{"compound": "CaSO4", "space_group": "I41/a", "method": "r²SCAN", "DOS effective mass md* of the conduction band [m0]": 3.5, "NC (300 K) [per cm³]": 1.7e+20, "energy distance from the lowest conduction band to the next [eV]": 0.36, "effective mass of holes [m0]": 5.9, "density of states effective mass of holes [m0]": 13, "effective DOS Nv (T = 300 K) [per cm³]": 1.2e+21}
{"compound": "Y₃Au₈Al₃", "space_group": "#12", "method": "r²SCAN", "volume-normalised absorption cross-section of a small spherical particle in water over 400–700 nm [μm²/μm³]": 23, "volume-normalised absorption cross-section of a small spherical particle in water over 700–1350 nm [μm²/μm³]": 4.1}
{"compound": "MgPtTe₂", "space_group": "#71", "method": "r2SCAN+rVV10", "total DOS at the Fermi energy calculated with SOC [per eV per atom]": 0.14}
{"compound": "Ga", "space_group": "C2/m", "method": "r²SCAN", "heat of formation [eV per atom]": 0.09}